[r2SCAN meta-GGA] Sc2(TeO3)3 (P63/m): electron effective mass in the ab plane = 3.3 mₑ, conduction-band effective mass along c = 1.5 mₑ
[r2SCAN+rVV10] Ac2PrCs3Te6 (C2/m): electron effective mass along the b axis = 0.45 mₑ, electron effective mass me* at 3° from a = 0.46 mₑ, effective electron mass at 3° to the ab-plane normal = 0.63 mₑ
[r2SCAN+rVV10] Li4Cs2SbAs (Pmm2): electron effective mass along the b axis = 0.25 mₑ, conduction-band effective mass along c = 0.27 mₑ, electron effective mass along a = 0.40 mₑ
[r2SCAN+rVV10] MgCa2BaTe4 (Cmcm): electron effective mass along a = 0.26 mₑ, electron effective mass along the b axis = 0.52 mₑ, conduction-band effective mass along c = 0.63 mₑ
[r2SCAN meta-GGA] RbCs3Te2O8 (P-3m1): electron effective mass in the ab plane = 0.66 mₑ, conduction-band effective mass along c = 0.54 mₑ
[r2SCAN meta-GGA] Ag2Cr2O7 (P-1): conduction-band effective mass at 42° to the b direction = 3.9 mₑ, me* at 11° from c = 4.7 mₑ, electron mass in a direction 42° away from the perpendicular to the b–c plane = 8.9 mₑ
[r2SCAN+rVV10] NbFr2Br5Cl (I4mm): electron effective mass in the ab plane = 3.0 mₑ, conduction-band effective mass along c = 1.7 mₑ
[r2SCAN+rVV10] Ba2Pa(SH)S4 (Cmc21): electron effective mass along a = 4.7 mₑ, conduction-band effective mass along c = 13 mₑ
[r2SCAN+U] Ni2Ba2ClF7 (P21/m): me* at 3° from c = 10 mₑ, electron effective mass along the b axis = 13 mₑ
[r2SCAN+rVV10] AuI7 (P-1): effective mass of electrons at an angle of 21° to [1−10] = 0.51 mₑ, me* at 17° from c = 2.1 mₑ, effective mass of electrons at an angle of 11° to [110] = 9.4 mₑ
[r2SCAN meta-GGA] KGeClF2 (P21/m): electron effective mass along a = 1.3 mₑ, electron effective mass along the b axis = 2.5 mₑ, out-of-plane (⊥ ab) electron effective mass m* = 13 mₑ
[r2SCAN+rVV10] CdCu2GeTe3S (Cm): electron effective mass along the b axis = 0.21 mₑ, electron effective mass me* at 22° from a = 0.21 mₑ, effective electron mass at 22° to the ab-plane normal = 0.30 mₑ
[r2SCAN meta-GGA] V5KS8 (Cm): effective electron mass at 2° to the ab-plane normal = 1.0 mₑ, electron effective mass me* at 2° from a = 2.6 mₑ, electron effective mass along the b axis = 9.6 mₑ
[r2SCAN+rVV10] Ba2PaScAs4 (P2/m): effective mass of electrons at an angle of 3° to [101] = 0.24 mₑ, electron effective mass along the b axis = 0.31 mₑ, effective mass of electrons at an angle of 7° to [10−1] = 1.3 mₑ
[r2SCAN meta-GGA] monoclinic AlGaO3: me* at 13° from c = 0.32 mₑ, electron mass in a direction 13° away from the perpendicular to the b–c plane = 0.37 mₑ, electron effective mass along the b axis = 0.38 mₑ
[r2SCAN+rVV10] PbK2I4 (Cmmm): conduction-band effective mass along c = 0.27 mₑ, electron effective mass along a = 2.4 mₑ, electron effective mass along the b axis = 3.3 mₑ
[r2SCAN+rVV10] SnHgTlKTe4 (I222): electron effective mass along a = 0.16 mₑ, electron effective mass along the b axis = 0.30 mₑ, conduction-band effective mass along c = 0.51 mₑ
[r2SCAN meta-GGA] KB3N2H12 (Cmcm): electron effective mass along a = 0.51 mₑ, electron effective mass along the b axis = 1.1 mₑ, conduction-band effective mass along c = 1.1 mₑ
[r2SCAN+rVV10] C8H7CdFO6 (P-1): effective mass of electrons at an angle of 15° to [1−1−1] = 2.8 mₑ, effective mass of electrons at an angle of 20° to [11−1] = 11 mₑ, effective mass of electrons at an angle of 23° to [111] = 25 mₑ
[r2SCAN+U] Co3NiLa4O12 (P-1): me* at 17° from c = 1.3 mₑ, effective mass of electrons at an angle of 26° to [110] = 1.4 mₑ, effective mass of electrons at an angle of 21° to [1−10] = 3.5 mₑ
[r2SCAN meta-GGA] LiLaO2 (P21/c): electron effective mass me* at 5° from a = 1.0 mₑ, effective electron mass at 5° to the ab-plane normal = 2.8 mₑ, electron effective mass along the b axis = 8.0 mₑ
[r2SCAN+U] CrMgF5 (Immm): electron effective mass along a = 0.53 mₑ, electron effective mass along the b axis = 7.0 mₑ, conduction-band effective mass along c = 18 mₑ
[r2SCAN meta-GGA] SnSc3K3S8 (R-3m): electron effective mass in the ab plane = 0.26 mₑ, conduction-band effective mass along c = 2.4 mₑ
[r2SCAN+rVV10] Tl2FrCl3 (I4/mmm): electron effective mass in the ab plane = 0.40 mₑ, conduction-band effective mass along c = 29 mₑ
[r2SCAN+rVV10] C5H7N3O2 (P-1): effective mass of electrons at an angle of 10° to [1−11] = 1.6 mₑ, effective mass of electrons at an angle of 26° to [10−1] = 5.6 mₑ, conduction-band effective mass at 10° to the b direction = 7.2 mₑ
[r2SCAN meta-GGA] orthorhombic cordierite Al4Mg2Si5O18: conduction-band effective mass along c = 0.50 mₑ, electron effective mass along a = 0.52 mₑ, electron effective mass along the b axis = 0.52 mₑ
[r2SCAN+rVV10] MgAgNa2Br5 (Cmc21): conduction-band effective mass along c = 0.31 mₑ, electron effective mass along a = 0.33 mₑ, electron effective mass along the b axis = 0.34 mₑ
[r2SCAN+rVV10] DyLa2Cs3Se6 (C2/m): electron effective mass along the b axis = 0.51 mₑ, electron effective mass me* at 6° from a = 0.52 mₑ, effective electron mass at 6° to the ab-plane normal = 0.60 mₑ
[r2SCAN meta-GGA] Ir3Ta2MgSb3 (Cc): electron effective mass along the b axis = 0.53 mₑ, effective electron mass at 18° to the ab-plane normal = 0.60 mₑ, electron effective mass me* at 18° from a = 0.86 mₑ
[r2SCAN meta-GGA] Na6H5Cl (C2/m): electron mass in a direction 3° away from the perpendicular to the b–c plane = 0.40 mₑ, me* at 3° from c = 0.87 mₑ, electron effective mass along the b axis = 2.3 mₑ
[r2SCAN+rVV10] PdNa2Br6 (P21/c): electron effective mass along the b axis = 1.5 mₑ, effective electron mass at 7° to the ab-plane normal = 2.0 mₑ, electron effective mass me* at 7° from a = 2.4 mₑ
[r2SCAN+rVV10] Sn2BeF6 (C2/c): electron mass in a direction 4° away from the perpendicular to the b–c plane = 0.93 mₑ, electron effective mass along the b axis = 0.99 mₑ, me* at 4° from c = 2.7 mₑ